gaseous B(allyl)Cl2, name: (allyl)dichloroborane
functional: ωB97X-D3(BJ)
distance from the B centre to the nearest ligand C atom: 1.566 Å
maximum B–C distance (central atom to ligand): 3.660 Å
distance from central B to ligand Cl: 1.748 Å
θ_Cl-B-Cl: 118 degrees
smallest Cl-B-allyl angle: 100 degrees
largest Cl-B-allyl angle: 140 degrees